Simulation summary

Q: What does PET-MAD-S 1.6 (machine-learned potential) give for AgCu2SbSe4 (No. 121)?
A: The B_0 is 59 GPa.

Task: estimate the DFT-PBEsol result for AgCuGa (No. 9).
Answer: bulk resistivity at room temperature 9.6 μΩ·cm

Q: What does vdW-DF-cx give for SrMg2As2 (No. 164) (+4.5% uniaxial strain along [0001], other dimensions held)?
A: The calculated E_g^dir is 1.345 eV.

Q: What does SevenNet-l3i5 (machine-learned potential) give for LaTiPt2Zn (No. 119)?
A: The B_0 is 108 GPa.

Task: estimate the EV93 result for Nb4S5Se3 (No. 156).
Answer: DOS within ~0.4 eV of E_F 0.726 states/eV per atom

Task: estimate the HSE06+D3(BJ) result for TiPtSSe3 (No. 6) (-0.75% biaxial strain in the (100) plane).
Answer: calculated band gap 0.26 eV

Task: estimate the optB88-vdW result for CaCdAsH (No. 186) (+1.5% uniaxial strain along [11-20], other dimensions held).
Answer: calculated E_g^dir 1.205 eV

Q: What does DFT-r2SCAN give for Rb2TlPO4 (No. 44)?
A: The length of lattice vector a is 5.825 angstrom, the unit cell dimension b is 8.320 angstrom, the cell length c is 6.246 angstrom, the mass per unit volume is 5.159 g/cc and the avg. NN distance r_NN is 1.974 angstrom.

Task: estimate the HISS result for In2Ga2AsSb2P (No. 6).
Answer: volume 27.2 Å^3/atom

Q: What does DFT-r2SCAN give for NbMo2AlC2 (No. 194)?
A: The volume is 12.7 Å^3/atom.

Q: What does DFT-r2SCAN give for PtAu (No. 166)?
A: The length of lattice vector a is 2.828 angstrom, the cell length c is 14.12 angstrom, the mass per unit volume is 19.97 g/cc, the avg. NN distance r_NN is 2.828 angstrom and the minimum Au–neighbor distance d_min is 2.828 angstrom.

Task: estimate the DFT-PBEsol result for HgZn3Se3Te (No. 156).
Answer: G_VRH 20.55 GPa, Young's modulus (Voigt–Reuss–Hill average) 54.85 GPa, C11 80.69 GPa, C12 41.58 GPa, C13 36.15 GPa and C33 110.0 GPa

Q: What does DFT-r2SCAN give for MgCu2Sn (No. 225)?
A: The DOS within ~0.2 eV of E_F is 0.243 states/eV per atom and the mean magnitude of the group velocity on the Fermi surface is 8.962 10⁵ m/s.

Q: What does DFT-HSE06 give for Ba2CuNiO4 (No. 12) (-1% biaxial strain in the (001) plane)?
A: The calculated band gap is 2.95 eV.

Q: What does DFT (LDA) give for PdAgO2 (No. 194)?
A: The volume is 12.7 Å^3/atom.

Q: What does TASK give for rock-salt SrO (Fm-3m) (+1.6% biaxial strain in the (001) plane, other dimensions held)?
A: The calculated E_g^dir is 5.083 eV.
In the lab, unstrained SrO (NaCl structure, Fm-3m) shows a smallest direct gap of 5.79 eV (2 K, at X).

Q: What does DFT-HSE06 give for La2AuCu (No. 123)?
A: The formation energy is -0.48 eV per atom.

Q: What does MACE-MPA-0 (machine-learned potential) give for spinel MgV2O4 (+1% biaxial strain in the (001) plane) (remark: not the ground state)?
A: The lowest zone-center optical phonon frequency (negative if imaginary) is 24.26 cm^-1.

Q: What does DFT-r2SCAN give for WNb2CN2 (Amm2)?
A: The DOS within ~0.2 eV of E_F is 0.097 states/eV per atom.

Task: estimate the DFT-HSE06 result for fluorite calcium difluoride (on the lattice of CdF2).
Answer: calculated band gap 9.60 eV
Measurements on unstrained CaF2 (fluorite, Fm-3m) find a band gap of 12.2 eV (low temperature).

Task: estimate the PET-MAD-S 1.6 (machine-learned potential) result for MgCd2Zn2Se5 (No. 160).
Answer: C44 16.67 GPa, VRH Poisson's ratio 0.330, aggregate compressional wave velocity V_P 3.973 km/s, aggregate shear-wave velocity V_S 2.002 km/s and Debye temperature Θ_D from the average sound velocity 226.2 K

Task: estimate the DFT-HSE06 result for MgCdSTe (No. 156).
Answer: volume 29.1 Å^3/atom

Task: estimate the DFT-r2SCAN result for Sr2CdBi2 (No. 36).
Answer: hole effective mass (harmonic mean over directions) 0.141 m₀

Task: estimate the DFT-r2SCAN result for Mg3HgS2Se2 (Pmm2).
Answer: effective mass of electrons 0.23 m₀